{"formula": "trirutile-type TiLi₂F₆", "case": "+2.4% (100) biaxial strain", "xc": "evGW0@r2SCAN", "remark": "doubtful: the cell may not be fully relaxed", "calculated smallest direct gap [eV]": 9.582}